First-principles data

Q: What does a mean-field microkinetic model on rev-vdW-DF2 (worse than guessing on published processes) give for thermal ALD of Ir on Ir(211) from Ir(CH2CHCHCH2)Cp, then N2H4 (doses: 10 Pa for 2 s then 100 Pa for 10 s, with 5 s purges) (remark: this model missed its lab check; every site acts as a step edge in the model; the precursor already loosens a ligand as it lands; the model has no sink for the precursor's carbon, so any that stays limits growth; no growth of Ir, with solid C favoured; that may be false, as this functional puts deposition too far uphill; may be a numerical spike; a gap in growth may be false, as a full layer can jam in the model)?
A: The net GPC (Ir, 300 °C) is 0.048 atoms/nm².